Simulation summary

Task: estimate the PET-OMat-S (machine-learned potential) result for RuNi₈ (I4/mmm).
Answer: stiffness matrix element C44 132.0 GPa, polycrystalline Poisson's ratio ν (Hill average) 0.295, longitudinal sound velocity vl (polycrystalline) 5.825 km/s, transverse sound velocity vt of the polycrystalline aggregate 3.138 km/s and elastic Debye temperature θD 466.6 K

Q: What does PBEsol give for CaCoMnGe₂(100) (I4̄m2) (3.9-Å-thick slab)?
A: The work function φ is 3.7 eV.

Q: What does PBEsol give for a neutral Zn_Mg center in SrMg₂Zn₉ (C2/m) (36-atom host supercell)?
A: The density of states within about 0.4 eV of the Fermi energy is 0.293 states/eV per atom.

Task: estimate the r2SCAN result for TaAsO₅ (P4/n) (remark: doubtful).
Answer: hole effective mass (harmonic mean over directions) 2.918 m_0